Calculated properties

Formula	Space group	Case	Method	Remark	Top optical phonon [cm⁻¹]
tetragonal NbTaY2Si2	P-4m2	-	GGA-PBEsol	without LO-TO splitting	319
C4H10N2O4	P212121	at 2 GPa	HSE06+D3(BJ)	without LO-TO splitting	3627